Computed values

Calculations on the gas-phase dissociative electron attachment e⁻ + LaMe2 → LaMe + CH3⁻ with CCSD(T)//ωB97X-D3(BJ) (remark: not checked against measurements) yield a reaction threshold energy from thermochemistry at 0 K of 2.34 eV.

Calculations on a free-standing (110) slab of polar orthorhombic (Pca21) HfO2 with 10 cation layers (bare slab, polar direction along c) with r2SCAN+rVV10 (remark: not checked against measurements; the k-mesh can miss a band edge) yield an ionization energy averaged over both surfaces of 5.85 eV, a mean of the top- and bottom-surface EAs of 1.60 eV and a calculated energy gap (counting any surface states) of 4.2 eV.

With optB88-vdW//PBE0-D3(BJ), we obtain for the gas-phase reaction MeCpH → MeCp + H (MeCpH: 1-methylcyclopentadiene) a molar enthalpy of reaction at 298 K of 328.5 kJ/mol.

Calculations on an unsupported (111) film with a thickness of 0.24 nm, made of cubic ScAl3 (space group Pm-3m) (1-atom-thick layer) with RPBE on rescaled r2SCAN geometries (remark: this method missed its lab check on elements' work functions) yield a WF of 4.11 eV.

With HSE06 on r2SCAN geometries, we obtain for Te vacancy at the (111) intrinsic stacking fault in cubic ZnTe (space group F-43m) (defect charge of 0) (remark: not checked against measurements; a lower structure may be missing) an E_seg at the site nearest the fault plane, negative for binding of -0.002 eV.

Calculations on gaseous SnCl(NMe2) (name: chloro(dimethylamido)tin) with PBE0-D3(BJ)//ωB97X-D3(BJ) (remark: not checked against measurements; a structure keeps a stray imaginary mode) yield an AIE of 7.75 eV.

Calculations on 4H-SiC (P63mc) with In on 2.08% of the C sites (1.0×10²¹ cm⁻³) (periodic array of neutral dopants, site beside 4 Si (hexagonal), at the undoped r2SCAN lattice, site symmetry 3m, no spin-orbit coupling) with LAK on r2SCAN geometries (remark: not checked against measurements; another form is close in energy, and other methods may prefer it) yield a calculated doping-induced band gap change between the host-like band edges of 0.163 eV.

Calculations on a Ti atom (in Cl2Ti; bonded to 2 Cl, and to 3 O of the surface) of the adsorbed product of the step O-H* + O-TiCl3* → (O)2TiCl2* + HCl (earlier: TiCl4 binds at O-H and loses Cl as HCl) on hydroxylated α-Al2O3(0001), with 15.3 bridging OH per nm² (coverage 0.73 per nm²) with HSE06 ΔSCF on r2SCAN+rVV10 geometries (remark: its lab check passed, but had no case like this; its calibration, in a metal, may not carry over; the product may have lower forms; less sure, as electrons probably drifted into a level that the hole pulls down; less sure for a transition metal in a compound) yield a BE(Ti 2p3/2) relative to E_vac of the surface prior to adsorption (single-line experimental calibration) of 461.65 eV.

Calculations on the gas-phase reaction Ga(nBu)Cl2 → GaHCl2 + C4H8 (C4H8: 1-butene) with r2SCAN-D4//PBE0-D3(BJ) (remark: not checked against measurements) yield a reaction enthalpy change, ΔH_rxn (298 K) of 124.4 kJ/mol.

With optB88-vdW//rev-vdW-DF2, we obtain for N(CH3)2* + O* -> CH3NCH2* + OH* on Mo (110) (remark: the same calculation in rev-vdW-DF2 missed its lab check; a lower path, on which other bonds change too, may exist) an activation barrier from reactants adsorbed at infinite separation of 1.43 eV.

With HSE06 + Boltzmann transport with a constant mean free path, we obtain for YCoIn5 (space group P4/mmm) (r2SCAN structure) (remark: the same calculation in r2SCAN missed its lab check) a low-field Hall coefficient R0 for H ∥ a at T = 295 K of 2.42 ×10⁻¹⁰ m³/C, an ordinary part of the weak-field Hall coefficient at 295 K for H//c (RH < 0 if electron-like) of -3.28 ×10⁻¹⁰ m³/C and a direction-averaged ordinary low-field Hall coefficient RH at 295 K (negative for electrons) of 0.521 ×10⁻¹⁰ m³/C.

Calculations on a top Hf atom (originally bonded to 6 F) carrying 1 TMEDA (TMEDA = tetramethylethylenediamine) on HfF4(100) (1.52 nm² cell) with r2SCAN+rVV10 yield a net Bader charge on the Hf atom of 2.87 e, a summed ligand Bader charge of 0.31 e, a Hf atom outward displacement of 0.14 Å, a shortest hafnium–surface bond length of 2.04 Å and a Nb(Hf–surface), remaining of 6.

With ωB97M-V//ωB97X-D3(BJ), we obtain for homolytic cleavage of the Hf–H bond in gaseous HfH (remark: not checked against measurements; an atom's spin-orbit lowering may be too small) a 0 K bond dissociation energy of 2.76 eV.

Calculations on an added W atom in a-NbN (inserted into the largest voids, then relaxed, average over sites) with RPBE on r2SCAN geometries (remark: not checked against measurements; a learned potential made the glass; the glass settled further at some sites) yield an E_sol vs. bulk W of 1.44 eV.

Calculations on the product complex of the gas-phase protolysis MoCp(CO)2(NO) + HI → MoI(CO)2(NO) + CpH (spin singlet) with PW6B95-D3(BJ)//ωB97X-D3(BJ) (remark: not checked against measurements) yield an enthalpy relative to the separated reactants at 298 K of 17.3 kJ/mol.

With DD-RSH-CAM, we obtain for a Sn atom occupying a C lattice site (Sn_C) in monoclinic B4C (space group Cm) (lattice site of multiplicity 2 and Wyckoff letter a, bonded to 6 B, bond lengths averaging 1.74 Å) a nearest-neighbour Sn–B distance, charge state +1 of 1.92 Å, a Sn off-site displacement, q = +1 of 0.38 Å, a nearest-neighbour Sn–B distance, charge state 0 of 1.93 Å, a Sn off-site displacement, q = 0 of 0.33 Å, a nearest-neighbour Sn–B distance, charge state -2 of 1.98 Å and a Sn off-site displacement, q = -2 of 0.45 Å.

With r2SCAN+rVV10 with PBEsol's Born charges and ε∞, we obtain for tellurium-alloyed rutile TiO2 containing 3 Te in place of Ti per 8 formula units (one quasi-random cell, stress-free, space group C2, the ideal rutile cell's axes a ≤ b, single domain at 0 K and fixed strain) (remark: this method missed its lab check; the cell is polar, so this may be a frozen ferroelectric's response; undoped rutile TiO2 comes out much too soft) an εr along c between E = −1 and +1 MV/cm of 83.2, an induced polarisation along the c axis at 1 MV/cm of 7.28 μC/cm² and a charged energy density for a c-axis field of 1 MV/cm of 3.59 J/cm³.

Calculations on a full inhibitor layer of hexamethyldisilazane (bound by SiMe3(NHSiMe3) + H* → SiC3H9* + SiC3H11N) on amorphous SiO2 with 4.1 OH/nm² (1.45 nm² supercell, coverage of 2.8 molecules/nm²) with optB88-vdW//r2SCAN+rVV10 (remark: r2SCAN+rVV10 missed its lab check on layers' densities and losses; one patch of a glass that a learned potential made; the slab has a lower form) yield an average reaction energy per molecule of -0.81 eV and a reaction energy for returning the most weakly bound molecule to the layer of -0.55 eV.

Calculations on the chlorine–lead neutral-atom pair in isolation (lowest unrestricted SCF solution located) with scalar-relativistic Hartree-Fock (remark: unlike r2SCAN's) yield a N↑ − N↓ at 0.45 Å separation of 5.

With r²SCAN, we obtain for W-for-Si substitution at the (011) twin interface in MnP-type NiSi (one impurity atom per 0.66 nm²) (remark: not checked against measurements) a minimum segregation energy over all sites, relative to a substitutional site in bulk NiSi (negative if bound) of -0.05 eV.

Calculations on O at the Ir Σ11 (113) symmetric tilt GB with [1-10] tilt axis (fcc) (one impurity atom per 0.86 nm²) with r²SCAN (remark: not checked against measurements) yield an E_seg^FS (substitutional site in bulk Ir → as-cleaved surface site, negative = bound) of -2.94 eV.

Calculations on a top Al atom (originally bonded to 5 F) carrying 2 H (the surface has 2 F fewer) on amorphous AlF3 (1.39 nm² cell) with r2SCAN+rVV10 (remark: a state may be metastable; one site of one small amorphous model) yield a net Bader charge on the Al atom of 2.51 e, a summed ligand Bader charge of -1.51 e, an Al atom outward displacement of -0.02 Å, a shortest aluminum–surface bond length of 1.83 Å and a Nb(Al–surface), remaining of 3.

With r²SCAN, we obtain for the B–F complex (B_Ga–F_N) in wurtzite GaN (charge 0, C3v symmetry, atom: the defect's B, with 1 F and 3 N as neighbours) a highest local vibrational mode (LVM) frequency with only this atom allowed to move of 851 1/cm, an Einstein-oscillator wavenumber ν̃_E for one atom vibrating along its second-stiffest axis in an otherwise rigid lattice of 677 1/cm and a lowest vibrational wavenumber from the single-atom partial Hessian (all other atoms frozen) of 665 1/cm.

Calculations on the gas-phase ion-pair formation e⁻ + IrI(CO)3 → Ir(CO)3⁺ + I⁻ + e⁻ with r2SCAN-D4//ωB97X-D3(BJ) (remark: not checked against measurements) yield a reaction threshold energy from thermochemistry at 0 K of 7.86 eV.

Calculations on the reaction Ni(iPr-amd)2* + H* → Ni(iPr-amd)* + HiPr-amd* on Ni-terminated δ-Ni2Si(100) (axes b < a < c) (HiPr-amd: N,N'-diisopropylacetamidine, iPr-amd: N,N'-diisopropylacetamidinate) with optB88-vdW//rev-vdW-DF2 (remark: the same calculation in rev-vdW-DF2 missed its lab check; only an estimate, as no saddle converged) yield an activation barrier from reactants adsorbed at infinite separation of 1.45 eV.

Calculations on diffusion of N-site F via N vacancies in θ-TaN (space group P-6m2) (path: the lowest for long-range travel within one plane) with r²SCAN (remark: a doubtful electronic state; not checked against measurements) yield a migration energy of 3.58 eV.

Calculations on rupture of the Si–O bond of Si(OSiH3)2(OH)-OSiH3 (a molecular model of SiO2) by H2PO4⁻-assisted water attack in aqueous medium (3 additional explicit water molecules, 1 M etchant, associative mechanism) with PBE0-D3(BJ)/SMD//B3LYP-D4 (remark: this method missed its lab check) yield a ΔG of the reactant complex vs. separated reactants (25 °C) of 10.0 kJ/mol, a first transition-state free energy referenced to the reactants at infinite separation (silicon–oxygen bond formation, 25 °C) of 62.2 kJ/mol, a ΔG for forming the first intermediate, an adduct, from the separate reactants at 25 °C of 56.0 kJ/mol, a free energy of the hydrogen-transfer transition state TS2 with respect to the isolated reactants at 25 °C of 54.3 kJ/mol, a Gibbs free energy of the second intermediate (adduct) relative to the separated reactants at 25 °C of 49.4 kJ/mol and a G(INT3, adduct) − G(separated reactants) at 25 °C of 58.8 kJ/mol.

With ωB97M-V/SMD//B3LYP-D4 with no outer waters, we obtain for the dication [AlF(H2O)5]²⁺ in water (S = 0 state in an octahedral environment) an intrinsic atomic orbital partial charge on aluminum of 1.58 e, an intrinsic atomic orbital (IAO) partial charge of the F ligand of -0.68 e, an IAO group charge averaged over the water ligands of 0.22 e and a net atomic charge of the most positive H from IAO population analysis of 0.457 e.

Calculations on a Cl atom (bonded to B, and to Ru of the surface) of intact adsorbed BCl3 on Ru(0001) surface with a 1/4 ML p(2×2) oxygen adlayer in hcp hollow sites (adsorbed at a surface density of 0.99 × 10¹⁴ per cm²) with RPBE ΔSCF on r2SCAN+rVV10 geometries (remark: its lab check passed, but had no case like this; at best metastable, as a reacted form is lower) yield a Cl 2p3/2 BE (vs. EF, one-point calibration to experiment) of 199.01 eV.

Calculations on the gas-phase reaction ZrH4 + NH3 → ZrH3(NH2) + H2 with CCSD(T)//PBE0-D3(BJ) (remark: not checked against measurements; the reactants first form a complex; the barrier from the reactants' complex may be much higher) yield an enthalpy of activation, ΔH‡, at T = 298 K for a single step, with separated reactants as the zero of enthalpy of -23.3 kJ/mol.

With HSE06 on r2SCAN geometries, we obtain for an O atom (bonded to 4 In; 2.44 Å from the defect) at an O vacancy holding two H (charge 0; as two H on metals; the missing O was bonded to 4 In; nearest metals In at 2.1 Å, In at 2.2 Å, In at 2.7 Å, In at 3.0 Å and In at 3.5 Å) in amorphous oxide of In and Zn in the atomic ratio 2:1 (remark: such values missed their lab check; a learned potential made the glass; the structure isn't a minimum in HSE06) a nuclear quadrupole coupling constant C_Q of ¹⁷O of -2.22 MHz.

Calculations on the reaction N-H* + HfCp(NMe2)3 → N-Hf(C5H5)(NMe2)2* + HNMe2 (HfCp(NMe2)3 = (cyclopentadienyl)tris(dimethylamido)hafnium) on amorphous Si3N4 with 4.3 F and 4.3 NH per nm² (1.16 nm² cell, gas at 10 Pa) with transition-state theory on ωB97M-V//r2SCAN+rVV10 (remark: r2SCAN+rVV10 missed its lab check on sticking probabilities; crowded by its periodic images; its edge-sharing tetrahedra may be unusually reactive; one patch of a glass that a learned potential made; other bonds change too; the slab has a lower form) yield a log10 kr (reverse reaction, kr in s⁻¹) at 250 °C of 2.7 and a log10 of the probability of reaction per gas-surface collision at 250 °C of -5.2.